Computed values

We ran ωB97M-V//ωB97X-D3(BJ) on the metathesis reaction ReF<sub>6</sub> + AlI<sub>3</sub> → ReF<sub>5</sub>I + AlFI<sub>2</sub> in the gas phase (remark: not checked against measurements; strong spin-orbit coupling is left out) and found that its enthalpy of TS 1 of 2 at 298 K relative to the separated reactants, doublet surface is 3.7 kJ/mol.